Calculated properties

We ran MACE-MPA-0+D3(BJ) (machine-learned potential) on thortveitite (Sc2Si2O7) (C2/m) (-0.5% uniaxial strain along [001]) and found that its strain energy is 0.148 meV/atom and its longitudinal stress in uniaxial tension (+) or compression (−) is -0.815 GPa.

We ran GGA-PBEsol on In4AlN5 (Imm2) (+2.4% uniaxial strain along [010], other dimensions held) and found that its strain energy is 6.494 meV/atom and its longitudinal stress in uniaxial tension (+) or compression (−) is 5.947 GPa.

When ZnTe (P6422) (+1.2% biaxial strain in the (11-20) plane) is calculated with WC, the strain energy is 2.515 meV/atom and the direction-averaged in-plane stress σ$_{ip}$ (positive for tension) is 1.316 GPa.

When magnesium sesquicarbide (Pnnm, #58) (+6.75% [001]/[010] shear strain) is calculated with GGA-PBEsol, the strain energy is 4.121 meV/atom and the tangential stress is 1.574 GPa.